Simulation summary

Compound  Symmetry  Functional  Mass density [g/cm3]
Pb3TiO6  Cmc21, No. 36  r2SCAN  8.21